In₂FeK₃O₆ [No. 12]
functional: r2SCAN+U
net magnetic moment: 0.00 μB/atom

Zn₂NaRb₃F₉ [No. 164]
functional: DFT-r2SCAN
net magnetic moment: 0.07 μB/atom

Ni₇Li₄O₁₄ [No. 2]
functional: r2SCAN+U
net magnetic moment: 0.00 μB/atom

NaCeNiF6 [P-31c]
functional: r2SCAN+U
net magnetic moment: 0.00 μB/atom

CoTlCs₂F₆ [No. 71]
functional: r2SCAN+U
net magnetic moment: 0.00 μB/atom

Ni₃OF₅ [No. 31]
functional: r2SCAN+U
net magnetic moment: 0.00 μB/atom

IrCo₂Nb [No. 40]
functional: DFT-r2SCAN
net magnetic moment: 0.00 μB/atom

GdCoO3 [Pnma]
functional: r2SCAN+U
net magnetic moment: 0.70 μB/atom

Mo₃Fe₂O₈ [No. 36]
functional: r2SCAN+U
net magnetic moment: 0.00 μB/atom

OsCoSr₂O₆ [No. 2]
functional: r2SCAN+U
net magnetic moment: 0.00 μB/atom

InZn₂Sr₃Ba₃ [No. 189]
functional: DFT-r2SCAN
net magnetic moment: 0.08 μB/atom

Pt₂SrO₄ [No. 2]
functional: DFT-r2SCAN
net magnetic moment: 0.00 μB/atom

Al₂FeCr₃ [No. 99]
functional: DFT-r2SCAN
net magnetic moment: 0.29 μB/atom

BaCaCo2Fe2O7 [P1]
functional: r2SCAN+U
net magnetic moment: 0.00 μB/atom

Mn2GeI6 [P-31m]
functional: r2SCAN+U+rVV10
net magnetic moment: 0.00 μB/atom

Al₁₆Fe₇Ti₆ [No. 225]
functional: DFT-r2SCAN
net magnetic moment: 0.12 μB/atom

PtNiTiMg [No. 216]
functional: DFT-r2SCAN
net magnetic moment: 0.00 μB/atom

CaSc(BO3)2 [R-3]
functional: DFT-r2SCAN
net magnetic moment: 0.10 μB/atom

CrAgTl₂Cl₆ [No. 12]
functional: r2SCAN+U+rVV10
net magnetic moment: 0.00 μB/atom

Ni2Cu [Cmcm]
functional: DFT-r2SCAN
net magnetic moment: 0.40 μB/atom

AuBiRbCl₆ [No. 5]
functional: r2SCAN+rVV10
net magnetic moment: 0.00 μB/atom

Cr₃Mn₃S₈ [No. 166]
functional: DFT-r2SCAN
net magnetic moment: 0.93 μB/atom

Pt₂Ru [No. 71]
functional: DFT-r2SCAN
net magnetic moment: 0.48 μB/atom

PuAcCs₂O₆ [No. 225]
functional: r2SCAN+U
net magnetic moment: 0.00 μB/atom

ReAg₃Cl₇ [No. 8]
functional: r2SCAN+rVV10
net magnetic moment: 0.00 μB/atom

SrIrTeO6 [P-31c]
functional: DFT-r2SCAN
net magnetic moment: 0.00 μB/atom

Rb2F3 [Cmc21]
functional: DFT-r2SCAN
net magnetic moment: 0.20 μB/atom

UBr₂Cl [No. 63]
functional: r2SCAN+rVV10
net magnetic moment: 0.75 μB/atom

TiUKTe₅ [No. 51]
functional: r2SCAN+rVV10
net magnetic moment: 0.00 μB/atom

Rh₇Ni₂ [No. 162]
functional: DFT-r2SCAN
net magnetic moment: 0.00 μB/atom

Fe₂LaAsN [No. 63]
functional: DFT-r2SCAN
net magnetic moment: 0.00 μB/atom

FeCsP₄O₁₂ [No. 4]
functional: r2SCAN+U
net magnetic moment: 0.00 μB/atom